Computed values

When an O atom (bonded to 1 In and 2 Ga; 3.21 Å from the defect) at interstitial H (charge -1; as H on metal; nearest metals In at 1.9 Å, Zn at 1.9 Å, Zn at 2.5 Å, In at 3.2 Å and In at 3.3 Å) in a-InGaZnO<sub>4</sub> obtained at a quenching rate of 3 K ps⁻¹ is calculated with r²SCAN (remark: not checked against measurements; a learned potential made the glass; usually not the lowest form at this charge; includes a lasting rearrangement of the glass; without the cell's charged background, about 0.2 eV higher per unit of positive charge; with the core hole its sign may differ), the initial-state oxygen 1s core-electron binding energy minus its mean value in the film without defects is -0.56 eV and the O 1s binding energy shift without final-state effects, relative to the same atom in the absence of the defect is 0.01 eV.
We ran r2SCAN ΔSCF on an O atom (of a hydroxyl; neighbours Zn at 2.03 Å (which has 4 O), In at 2.21 Å (5 O), In at 2.38 Å (7 O); H at 0.969 Å; 0.97 Å from the defect) at an O vacancy holding two H (charge +2; as one H on metal and a hydroxyl; the missing O was bonded to 3 In and 1 Zn; nearest metals Zn at 1.8 Å, In at 2.1 Å, In at 2.4 Å, In at 2.4 Å and Ga at 3.8 Å) in a-In–Ga–Zn–O with cation ratio In:Ga:Zn = 2:1:1 (remark: a learned potential made the glass; without the cell's charged background, about 0.2 eV higher per unit of positive charge) and found that its O 1s XPS binding energy shift vs. the mean over O atoms in the defect-free film is 1.83 eV.
When solid Hf2(NMe2)8 (molecular crystal, space group C2/c, 2 formula units per primitive cell) is calculated with rev-vdW-DF2, the mean Hf-N bond length is 2.157 Å, the mean bridged Hf-Hf distance is 3.512 Å, the shortest non-bonded C...H distance between molecules is 2.86 Å, the smallest intermolecular H–H separation is 2.35 Å and the smallest intermolecular C–C separation is 3.54 Å.
When an O atom (bonded to 2 In and 1 Ga; 3.11 Å from the defect) at an O vacancy (charge 0; the missing O was bonded to 1 In and 2 Ga; nearest metals Ga at 1.4 Å, Ga at 2.0 Å, In at 2.1 Å, Ga at 3.4 Å and Ga at 3.4 Å) in amorphous In-Ga oxide (In:Ga = 1:2) is calculated with r²SCAN (remark: not checked against measurements; a learned potential made the glass; with the core hole its sign may differ), the initial-state oxygen 1s core-electron binding energy minus its mean value in the film without defects is -1.03 eV and the O 1s binding energy shift without final-state effects, relative to the same atom in the absence of the defect is 0.09 eV.